formula & space group & system & functional & lattice parameter a [angstrom] & cell parameter along the b axis [angstrom] & length of lattice vector c [angstrom] & mass per unit volume [g/cm3] & average nearest-neighbor distance [angstrom] & minimum first-shell distance around Al [angstrom] \\
\hline
orthorhombic ordered AlAs$_{0.6}$Sb$_{0.4}$ & Imm2 & +1% biaxial strain in the (001) plane & r2SCAN meta-GGA & 4.199 & 21.05 & 5.799 & 3.909 & 2.506 & 2.471 \\